| Compound | Symmetry | Method | Mixing enthalpy with respect to R3m GaIn4As2Sb3 and R3m GaIn4P2Sb3 [meV atom⁻¹] |
|---|---|---|---|
| As3Ga2In8PSb6 | Pm, no. 6 | r2SCAN | 0.254 |